compound, symmetry, functional, result
GaInSTe₃Zn, P1, r2SCAN+rVV10, shear modulus of elasticity 20.1 GPa; Young's modulus E 50.8 GPa; ν 0.26; volumetric mass density 5.34 g/cc; bulk modulus B 35.4 GPa; universal elastic anisotropy index 1.2
SrYIr4, F-43m, r2SCAN, incompressibility 186 GPa